{"compound": "famatinite Cu₃S₄Sb", "method": "r²SCAN", "modulus of rigidity [GPa]": 30, "elastic modulus [GPa]": 80}